Calculated properties

| Crystal | Symmetry | System | Functional | Remark | Formation energy [eV/atom] | lab value |
|---|---|---|---|---|---|---|
| Mo1 Nb1 S3 Se1 | P3m1 | - | PBE+D3(BJ) | - | -0.98 | - |
| Al1 B3 Ga2 P6 | P3m1 | - | rev-vdW-DF2 | - | 0.08 | - |
| Cr2 Hf2 N5 Zr1 | I4/mmm | - | PET-OMat-S (machine-learned potential) | - | -1.24 | - |
| Ca2TeSe | P4mm | P4mm order with 33% unlike pairs | PBEsol | - | -1.81 | - |
| Ge2SSe | Cc | - | PW91 | doubtful: it includes the strain energy of another functional's geometry | -0.25 | - |
| Al1 Fe1 O6 Sr2 | P4/mmm | - | PBEsol | - | -2.45 | - |
| Ca1 Ge2 O6 Pb1 | P4/mmm | - | PBEsol | - | -1.87 | - |
| As1 Fe4 | Pm-3m | - | PW91 | doubtful: it includes the strain energy of another functional's geometry | 0.96 | - |
| Ir3 Ru1 Sn4 | R3 | - | r2SCAN | doubtful: it includes the strain energy of another functional's geometry | -0.05 | - |
| LaYFe2O6 | P4/mmm | - | r2SCAN+rVV10 | doubtful: it includes the strain energy of another functional's geometry | -2.64 | - |
| Al2 C1 S1 | R3m | - | PET-MAD-S 1.6 (machine-learned potential) | - | -0.62 | - |
| GeSiCSn | Pmm2 | - | PBE | - | 0.43 | - |
| Hf1 O4 V1 | Pc | - | PBEsol | - | -3.01 | - |
| Mo1 N2 V1 | P3m1 | ordered, space group P3m1, 19% unlike pairs | PET-MAD-S 1.6 (machine-learned potential) | - | -0.92 | - |
| Cd3 Hg1 Te6 Zn2 | Cm | - | PET-OMAD-S (machine-learned potential) | - | -0.33 | - |
| Ga1 N1 Zn3 | Pm-3m | - | PBEsol | - | 0.35 | - |
| Au4InSb | R3 | - | PET-OMat-S (machine-learned potential) | - | -0.05 | - |
| TlCoW2O8 | P1 | - | PBE+U | - | -1.77 | - |
| Mo1 O5 Re1 | Cc | - | WC | doubtful: it includes the strain energy of another functional's geometry | -1.82 | - |
| CuCl2 | P-3m1 | - | r2SCAN+D3(BJ) | - | -0.67 | CuCl2 (C2/m): formation enthalpy = -218 kJ/mol (298 K) |
| pyrochlore calcium pyrotantalate | - | - | revPBE | doubtful: it includes the strain energy of another functional's geometry | -2.99 | - |
| Ga1 Ge2 Sb3 Se8 | C222 | - | PBE | doubtful: it includes the strain energy of another functional's geometry | -0.12 | - |
| GeC (germanium carbide) | P63/mmc | NiAs-type before relaxation | r2SCAN | doubtful: it includes the strain energy of another functional's geometry | 1.37 | - |
| C2 Mo3 Si1 | P63/mmc | - | SevenNet-l3i5 (machine-learned potential) | - | -0.12 | - |
| Mo1 S8 V1 W2 | Pmm2 | - | MACE-MPA-0 (machine-learned potential) | doubtful: it includes the strain energy of another functional's geometry | -0.80 | - |
| As1 Sb3 Se1 Te5 | Cm | - | PBE+D3(BJ) | - | -0.05 | - |
| Ge4 Pb1 Si3 | P3m1 | - | rSCAN | doubtful: it includes the strain energy of another functional's geometry | 0.19 | - |
| Rb2Ca2AsSb | P4mm | - | LDA | - | -0.87 | - |
| Al2 C4 Ti3 W3 | P-3m1 | - | PET-MAD-S 1.6 (machine-learned potential) | - | -0.53 | - |
| BaSrTi2O6 (BST 50/50) | P4mm | - | PBE | doubtful: it includes the strain energy of another functional's geometry | -3.08 | - |
| Cr2 O1 Se1 | P-4m2 | - | r2SCAN | not the ground state; doubtful: it includes the strain energy of another functional's geometry | -0.85 | - |
| Er1 Sc1 | P-6m2 | - | PET-OMat-S (machine-learned potential) | - | 0.03 | - |